AlCaNi2 [Fm-3m, #225], (331) face, spin polarisation off; DFT-r2SCAN; work function: 2.38 eV